Calculated properties

CsLuSSe (R3m) was studied in PET-OMAD-S (machine-learned potential), where its enthalpy of formation equals -1.64 eV/atom.

CaPb4Se5 (No. 87) was studied in r2SCAN, where its enthalpy of formation equals -1.00 eV/atom.